atomic F adsorbed on Si-terminated TaSi2(10-12) precovered with 3.9 Cl per nm², 1.53 nm² cell by r²SCAN+rVV10//rev-vdW-DF2 (remark: the same calculation in rev-vdW-DF2 missed its lab check on clean surfaces) => adsorption energy (negative if bound) -5.28 eV, change in adsorption energy from the clean surface (positive if weaker) -0.35 eV
NO/Ru(0001) with 2.5 acac nm⁻² preadsorbed, 1.59 nm² cell, acac: acetylacetonate by r²SCAN+rVV10//rev-vdW-DF2 (remark: the same calculation in rev-vdW-DF2 missed its lab check on clean surfaces) => adsorption energy (negative if bound) -2.79 eV
H₂O adsorbed on Mo(110) already carrying 2.9 (CH₃)₃CN adsorbates per square nanometre, slab cell with a surface area of 1.75 nm² by rev-vdW-DF2 (remark: this method missed its lab check on clean surfaces) => adsorption energy (negative if bound) -0.49 eV
CO adsorbed on α-cristobalite SiO2(101) with 4.9 Si-H per nm², coverage 0.61 per nm², intact by rev-vdW-DF2//r²SCAN+rVV10 (remark: not checked against measurements) => adsorption energy (negative if bound) -0.11 eV
Br atom adsorbed on the mixed Al/Sc-terminated Al₃Sc(111) surface with 8.6 Br/nm² preadsorbed, slab cell with a surface area of 1.16 nm² by RPBE//rev-vdW-DF2 (remark: the same calculation in rev-vdW-DF2 missed its lab check on clean surfaces) => adsorption energy (negative if bound) -1.18 eV, change in adsorption energy from the clean surface (positive if weaker) 1.85 eV
HNMe2 adsorbed on graphite(0001), intact molecule, surface coverage 0.77 nm^-2 by RPBE-D3//r²SCAN+rVV10 => adsorption energy (negative if bound) -0.30 eV
NbCl₅ adsorbed on silicon-terminated NbSi₂(101̄2) after deposition of 13.7 at./nm² of silicon, slab cell with a surface area of 1.53 nm² by RPBE//rev-vdW-DF2 (remark: the same calculation in rev-vdW-DF2 missed its lab check on clean surfaces; a ligand has nearly left the adsorbed molecule; the layer has a lower arrangement that the search missed) => adsorption energy (negative if bound) -0.41 eV
Ti(N(CH3)2)2Cl2 adsorbed on Al-terminated γ-TiAl(110) precovered with 17.5 Al per nm², slab cell with a surface area of 1.37 nm² by optB88-vdW//rev-vdW-DF2 (remark: the same calculation in rev-vdW-DF2 missed its lab check on clean surfaces) => adsorption energy (negative if bound) -1.64 eV, change in adsorption energy from the clean surface (positive if weaker) 0.76 eV